Calculated properties

hydroxylated cubic bixbyite In2O3(111) (initial bridging OH density 3.4 nm⁻²) at an adsorbed HF coverage of 1.1 nm⁻², 1.78 nm² cell
functional: r2SCAN+rVV10
remark: a rebuilt layer, which a real surface needn't reach; from a provisional projection
mean ICOHP for H-O pairs where the added H binds to 1 O: -9.15 eV
ICOBI-derived mean bond order of H–O bonds formed by added H having 1 O in the first coordination shell: 0.76

hydroxylated α-Al2O3(0001) with 15.3 bridging OH/nm², after adsorption of 0.7 HF/nm², 1.37 nm² cell
functional: r2SCAN+rVV10
remark: a rebuilt layer, which a real surface needn't reach; from a provisional projection
mean ICOHP for H-O pairs where the added H binds to 1 O: -9.12 eV
ICOBI-derived mean bond order of H–O bonds formed by added H having 1 O in the first coordination shell: 0.82